First-principles data

r2SCAN shifted to the HSE06 gap run on RbCdPO4 (space group P21/m) finished: RI at 589 nm (28° from the c axis) = 1.64, refractive index along the b axis at 589 nm = 1.65, refractive index at 589 nm for light polarized at 10° to a = 1.68
r2SCAN+U shifted to the HSE06 gap run on AlO₆Ti₂V (space group P1) finished: refractive index approximately perpendicular to (001) at a wavelength of 589 nm = 2.30, refractive index at 589 nm in a direction 22° from the b axis = 3.20, refractive index at 589 nm for light polarized at 9° to a = 3.97
r2SCAN shifted to the HSE06 gap run on CaF₆RbZn (space group Imma) finished: na(589 nm) = 2.42, refractive index along the b axis at 589 nm = 1.46, index of refraction for c-polarized light (589 nm) = 2.55
r2SCAN shifted to the HSE06 gap+SOC run on Ba₂Li₂O₄₀P₁₂Pb₇ (space group P1̄) finished: RI at 589 nm (42° from the c axis) = 1.82, refractive index at 589 nm in a direction 43° from the b axis = 1.83, refractive index at 589 nm for light polarized at 47° to a = 1.84
r2SCAN+rVV10 shifted to the HSE06 gap run on Na₈SSb₂ (space group C2/m) finished: refractive index along the b axis at 589 nm = 2.91, refractive index at 589 nm for light polarized at 33° to a = 3.10, RI at 589 nm (11° from the c axis) = 3.17
r2SCAN shifted to the HSE06 gap run on ordered NaIn₀.₇₅Al₀.₂₅S₂ (space group R3̄m) finished: ordinary refractive index at 589 nm = 2.46, index of refraction for c-polarized light (589 nm) = 2.33
r2SCAN shifted to the HSE06 gap run on LiSSeV (space group P3̄m1) finished: ordinary refractive index at 589 nm = 3.32, index of refraction for c-polarized light (589 nm) = 2.99
r2SCAN+rVV10 shifted to the HSE06 gap run on BaOSrTe (space group P4/nmm) finished: ordinary refractive index at 589 nm = 2.39, index of refraction for c-polarized light (589 nm) = 2.27
r2SCAN shifted to the HSE06 gap run on Bi₃BrO₄ (space group Pnna) finished: na(589 nm) = 2.37, refractive index along the b axis at 589 nm = 2.33, index of refraction for c-polarized light (589 nm) = 2.35
r2SCAN+rVV10 shifted to the HSE06 gap run on BiCl₈CsZn₂ (space group R3̄) finished: ordinary refractive index at 589 nm = 1.92, index of refraction for c-polarized light (589 nm) = 1.94
r2SCAN+rVV10 shifted to the HSE06 gap run on Cl₂Er₂Ge (space group P3̄m1) finished: ordinary refractive index at 589 nm = 2.39, index of refraction for c-polarized light (589 nm) = 3.13
r2SCAN+U shifted to the HSE06 gap run on BaF₂FeO₄P (space group P2₁/c) finished: RI at 589 nm (56° from the c axis) = 1.72, refractive index along the b axis at 589 nm = 1.76, refractive index at 589 nm for light polarized at 28° to a = 1.82